Simulation summary

Ru₂Al₃ in I4/mmm, Arᵢ diffusion, highest-energy transition state of (001) in-plane migration, Ar with 2 Ru and 3 Al neighbors
functional: r2SCAN meta-GGA
vibrational energy ħω of Ar in the fixed host (lower of two modes across the path): 34 meV
vibrational energy ħω of Ar in the fixed host (higher of two modes across the path): 58 meV